- intermetallic YTiIrZn (F4̄3m): LAK mean density of states in a window of roughly ±0.2 eV centred on EF 0.577 states/eV per atom, ⟨vF⟩ 2.933 10⁵ m/s